DFT results

compound; case; method; remark; stable charge state q for E_F anywhere in the ZnO band gap [e]
interstitial H near the interface of amorphous Al2O3 on ZnO(11-20); 0.8 Å into the ZnO from interface 1, bonded to 1 O at charge +1, bonded to 2 Zn at charge -1; HISS; "one site in one model; shallow levels aren't counted; its depth differs with its charge"; 1